{"compound": "TiCe3O8", "space_group": "P4/mmm, #123", "method": "MACE-MPA-0 (machine-learned potential)", "volume per atom [A^3/atom]": 12.6}